DFT results

* YCu5Sb (space group P4/mmm, tetragonal), constrained to the YPd5Sb lattice: sX-LDA theoretical band gap 0.00 eV